crystal & symmetry & system & method & result \\
\hline
AlSiCN & P3m1 & -1.5% (11$\bar{2}$0) biaxial strain & r²SCAN & lowest zone-center optical phonon frequency (negative if imaginary) 257.2 cm⁻¹; lattice thermal conductivity at 300 K, averaged over x, y and z 341.6 W/mK; κ$_{lat}$ ⊥ c at 300 K 381.8 W/mK; κ$_{L}$ along the c axis at 300 K 261.1 W/mK; average lattice thermal conductivity of the isotopically pure crystal at 300 K 353.6 W/mK \\
Ti$_{2}$CB & P$\bar{3}$m1 & - & GGA-PBEsol & lowest zone-center optical phonon frequency (negative if imaginary) 123.6 cm⁻¹; e-ph resistivity at 300 K (I ∥ ab) 10.17 μΩ·cm; c-axis electron-phonon resistivity at 300 K 29.88 μΩ·cm; e-ph coupling constant 0.285; electron mean free path at 300 K 11.42 nm \\
cobalt(III) bromide (CoBr$_{3}$) & C2/m & - & r2SCAN+rVV10 & lowest zone-center optical phonon frequency (negative if imaginary) 83.37 cm⁻¹ \\
LaSeO$_{3}$F & P$\bar{1}$ & uniaxially strained by -3% along [001] & GGA-PBEsol & lowest zone-center optical phonon frequency (negative if imaginary) 36.69 cm⁻¹; ⟨ε$_{∞}$⟩ 3.071; orientationally averaged refractive index in the long-wavelength limit 1.752 \\
Sc2GaAl2N5 & R3m & - & SevenNet-0+D3(BJ) (machine-learned potential) & lowest zone-center optical phonon frequency (negative if imaginary) 105.5 cm⁻¹ \\
Ta$_{4}$SnC$_{2}$P & P$\bar{6}$m2 & - & HSEsol & lowest zone-center optical phonon frequency (negative if imaginary) 78.48 cm⁻¹ \\
YFI$_{2}$ & P6$_{3}$/mmc & +3% biaxial strain parallel to (11$\bar{2}$0), zero out-of-plane strain & r2SCAN+D3(BJ) & lowest zone-center optical phonon frequency (negative if imaginary) 10.09 cm⁻¹ \\
TaW$_{2}$Mo & Immm & - & HISS & lowest zone-center optical phonon frequency (negative if imaginary) 161.9 cm⁻¹ \\
ZrAuCu$_{4}$ & F$\bar{4}$3m & +1.6% (111) biaxial strain & PET-MAD-S 1.6 (machine-learned potential) & lowest zone-center optical phonon frequency (negative if imaginary) 97.68 cm⁻¹ \\
ordered GeS$_{0.2}$Se$_{0.2}$Te$_{0.6}$ & Cm & +2% (001) biaxial strain & PET-OMAD-S (machine-learned potential) & lowest zone-center optical phonon frequency (negative if imaginary) 39.85 cm⁻¹ \\
Pt$_{2}$AgGa$_{2}$ & P$\bar{3}$m1 & - & HISS & lowest zone-center optical phonon frequency (negative if imaginary) 73.32 cm⁻¹ \\
TiW2Nb3C3 & R3 & - & MACE-MPA-0 (machine-learned potential) & lowest zone-center optical phonon frequency (negative if imaginary) 108.5 cm⁻¹ \\